Formula	Space group	Functional	Remark	ΔE (vs. Pma2 phase) [meV per atom]
monoclinic CuBiO2	P21/m, #11	DFT-LDA	doubtful: it includes the strain energy of another functional's geometry	-214.4